Calculated properties

r2SCAN predicts that RhMgGe<sub>4</sub> in I4/mcm, #140 has a resistivity times mean free path along worst axis of 27.7 ×10⁻¹⁶ Ω m².

r2SCAN predicts that Sc5Pd4In in P4/mmm has a resistivity times mean free path along worst axis of 13.3 ×10⁻¹⁶ Ω m².

r2SCAN predicts that NbTi<sub>2</sub>Ge<sub>6</sub> in C222, #21 has a resistivity times mean free path along worst axis of 20.5 ×10⁻¹⁶ Ω m².

r2SCAN predicts that Pt<sub>3</sub>IrMg<sub>4</sub> in P4/mmm, #123 has a resistivity times mean free path along worst axis of 18.0 ×10⁻¹⁶ Ω m².

r2SCAN gives Fe<sub>5</sub>Zr<sub>3</sub>P<sub>4</sub> in Pm, #6 a resistivity times mean free path along worst axis of 141 ×10⁻¹⁶ Ω m².

r2SCAN gives Au<sub>9</sub>Mg<sub>2</sub> in C2/m, #12 a resistivity times mean free path along worst axis of 14.8 ×10⁻¹⁶ Ω m².

r2SCAN gives Zn<sub>2</sub>AuBa in R3m, #160 a resistivity times mean free path along worst axis of 35.8 ×10⁻¹⁶ Ω m².

r2SCAN gives Sr3IrIn3 in C2/m a resistivity times mean free path along worst axis of 63.7 ×10⁻¹⁶ Ω m².